Calculated properties

MoGeSi [I4mm]
functional: PET-OMAD-S (machine-learned potential)
remark: without LO-TO splitting
top zone-centre optical mode: 346 cm⁻¹

Th2CoN3 [Immm], (100) surface, 7.0 Å film
functional: DFT-r2SCAN
net spin moment: 0.19 μB per atom